Calculated properties

Calculations on the step in which adsorbed CH₃C(C)CHC(CH₂)CH₃ and adsorbed O react to give adsorbed CH₃C(C)CHC(CH)CH₃ and adsorbed OH on Ru(0001) with r2SCAN+rVV10//rev-vdW-DF2 (remark: the same calculation in rev-vdW-DF2 missed its lab check) yield an activation barrier from the separately adsorbed reactants of 1.59 eV.

Calculations on the Mo(110) surface reaction step N(CH₃)₂(s) + HCOOH(s) → HN(CH₃)₂(s) + HCOO(s), with (s) denoting an adsorbed surface species with rev-vdW-DF2 (remark: this method missed its lab check) yield an activation barrier from the separately adsorbed reactants of 0.71 eV.